First-principles data

Calculations on a P4mm PbTiO$_{3}$(001) ferroelectric capacitor with SrO-terminated SrRuO$_{3}$(001) top and bottom electrodes in short circuit (17 cation planes thick, ending in TiO2, cubic perovskite SrRuO3 strained to fit the film, abrupt single-domain model, with Nb in place of all the outermost cations at its top interface, polarized away from the top interface, reached by spontaneous reversal from the opposite polarity, planes counted from the interface that the polarization points away from) with r²SCAN+rVV10 (remark: not checked against measurements) yield a LDOS at E$_{F}$ (cation plane 13) of 0.34 per eV per cation, a LDOS at E$_{F}$ (cation plane 14) of 0.0048 per eV per cation, a LDOS at E$_{F}$ (cation plane 15) of 0.51 per eV per cation, a LDOS at E$_{F}$ (cation plane 16) of 0.0062 per eV per cation and a LDOS at E$_{F}$ (cation plane 17) of 0.42 per eV per cation.